Compound & Case & Theory & Remark & Energy gain on adsorption of an isolated atom, E(slab) + E(free atom) − E(adatom/slab) [eV] \\
\hline
individual Au adatom on the (2×1) reconstruction of Si(100) with all dimer atoms singly H-terminated & with any surface reaction taken into account & r²SCAN+rVV10 & this method missed its lab check; it reacts with the surface, and a lower structure may well be missing & 2.39 \\